DFT results

| Formula | Case | Theory | Remark | Fermi energy, from the orthorhombic HfO2 VBM, at which charge states +2 and +1 are equally stable [eV] | (+2/+1) CTL below the CBM of orthorhombic HfO2 [eV] | +2/+1 CTL referenced to the VBM of amorphous SiO2 [eV] | Trap level (+2/+1) below EC of a-SiO2 [eV] |
|---|---|---|---|---|---|---|---|
| interface-adjacent O vacancy for o-HfO2(100) on a-SiO2 | 0.7 Å on the HfO2 (orthorhombic) side of interface 1, site bonded to 2 hafnium atoms | HSE06 | one site in one model; a lower state of another sort isn't counted; this method missed its lab check | 4.44 | 1.59 | 5.00 | 2.47 |